Calculated properties

According to r2SCAN+rVV10, a freestanding sheet of monoclinic Sn2PtSe6 (tin platinum selenide) (space group C2/m) (1 monolayer) has a formation energy from the elements of -0.38 eV atom⁻¹.
According to PBEsol, the point defect Ge_As (next to 6 Fe and 3 Mn) in hexagonal MnFeAs (manganese iron arsenide) (space group P-62m) (1-in-9 replacement) has a substitutional energy of 0.03 eV.